According to r2SCAN, Zn2Si2PSbAs2 (space group C2) (remark: doubtful: it includes the strain energy of another functional's geometry) has a ΔH_mix relative to Zn2Si2PAs3 (C2) and Zn2Si2PSb3 (C2) of 11.62 meV per atom.